With B3LYP-D4/C-PCM with 12 explicit outer waters, we obtain for the monoanion [Ru(C6H4O2)2(H2O)2]⁻ in water solution (octahedral, doublet, ligand bound by 4 phenolic O; ligand, in any protonation state: catecholate) a mean bond length from Ru to the ligand's phenolic O of 2.034 Å, a ⟨r(Ru–OH2)⟩ of 2.125 Å, a number of hydrogen bonds donated to outer-sphere water molecules of 4 and a number of H-bonds accepted from outer-shell waters of 8.